- fluorite-type Ga2Pt (#225): PW91 density of states within about 0.2 eV of the Fermi level 0.436 states/eV per atom, mean Fermi velocity 9.538 10⁵ m/s
- NiW2 (#139): DFT (PBEsol) density of states within about 0.2 eV of the Fermi level 1.345 states/eV per atom, mean Fermi velocity 2.112 10⁵ m/s
- NiCo5Fe4 (#123), uniaxially strained by +3% along [100]: DFT (PBEsol) density of states within about 0.2 eV of the Fermi level 0.918 states/eV per atom, spin polarisation near the Fermi level -64.36 %, largest spin moment on one atom 2.675 μB, energy relative to the unstrained cell 2.508 meV/atom, uniaxial stress, positive in tension 2.235 GPa
- Al2Ga2N3Sb (#6): DFT (PBE) density of states within about 0.2 eV of the Fermi level 0.235 states/eV per atom